## hydroxylated monoclinic ZrO2(-111), with 4.5 bridging OH per nm², reaction Ru(acac)2(CO)2 → RuC12H14O6* (in which its C bonds to the surface's O; Ru(acac)2(CO)2 = bis(acetylacetonato)dicarbonylruthenium), 1.33 nm² cell, gas at 10 Pa
transition-state theory on ωB97M-V//r2SCAN+rVV10 results
remark: r2SCAN+rVV10 missed its lab check on sticking probabilities; crowded by its periodic images; includes a rearrangement of the surface; the adsorbed molecule has a nearly broken bond; the saddle may be that of another motion; with estimated vibrations
log10 of the rate constant of the reaction from the adsorbed state in s⁻¹ (250 °C): -12.6

## amorphous Ta<sub>2</sub>O<sub>5</sub> surface with an OH density of 4.7 nm⁻², tricarbonyl(trimethylenemethane)ruthenium adsorbed on a full inhibitor layer of butylphosphonic acid (bound by BuPO3H2 + OH* → PC4H10O3* + H2O; 4.7 per nm²), less one molecule per cell,, slab cell with a surface area of 1.27 nm²
r2SCAN+rVV10 results
remark: one patch of a glass that a learned potential made; the reference layer relaxed to a lower form; the slab has a lower form
shortest distance from the molecule's O to an inhibitor's H: 2.14 Å
height of the precursor's Ru above the undisturbed layer's top heavy atom: 0.3 Å
net Bader charge of the adsorbed molecule: 0.00 e

## clean Cu(111), reaction HfCp(NMe2)3 → C11H22HfN3* + H* (by C-H scission; HfCp(NMe2)3 = (cyclopentadienyl)tris(dimethylamido)hafnium) at a full inhibitor layer of octylphosphonic acid (bound by OctPO3H2 → PC8H18O3* + ½ H2; 5.4 per nm²), less one molecule per cell,, supercell area 1.48 nm², p<sub>gas</sub> = 10 Pa
transition-state theory on rev-vdW-DF2//r2SCAN+rVV10 results
remark: not checked against measurements; a surface atom is drawn up, over an unknown barrier; from a constrained structure, not a true saddle; its electronic state is in doubt; the final products' energy is unknown; the reference layer relaxed to a lower form; with estimated vibrations
log10 of the net rate per site in s⁻¹, ignoring competing reactions (150 °C): -52.1
log10 of the net rate per site in s⁻¹, ignoring competing reactions (250 °C): -42.6
log10 of the net rate per site in s⁻¹, ignoring competing reactions (350 °C): -36.2

## clean Ru(0001), H2O adsorbed on a full inhibitor layer of (diethylamino)trimethylsilane (bound by SiMe3(NEt2) → SiC7H18N* + ½ H2; 1.9 per nm²), slab cell with a surface area of 1.57 nm²
rev-vdW-DF2//r2SCAN+rVV10 results
remark: r2SCAN+rVV10 missed its lab check on layers' densities and losses; includes a rearrangement of the surface
molecular adsorption energy (negative if bound): -0.04 eV